Calculated properties

clean Cu(111) vs. SiOCH modelled as methylated a-SiO₂ with 2.8 Si-CH₃/nm² and 1.4 OH/nm², initial uptake of pentakis(dimethylamido)tantalum after the inhibitor acetylacetone (enol) (100 Pa; a layer with a one-molecule gap in each cell wherever it stays), P_prec = 10 Pa
functional: transition-state theory on r2SCAN+rVV10 (no better than guessing on published processes)
remark: this method missed its lab check on sticking probabilities; first steps on ideal surfaces, not a film's selectivity; one patch of a glass that a learned potential made; the slab may have a lower form; this approach missed its lab check on selectivity; uptake on Cu(111) may be too high
log10 of the uptake rate on Cu(111) over that on SiOCH (150 °C): -1.4
log10 of the uptake rate on Cu(111) over that on SiOCH (250 °C): -2.2
log10 of the uptake rate on Cu(111) over that on SiOCH (350 °C): -2.7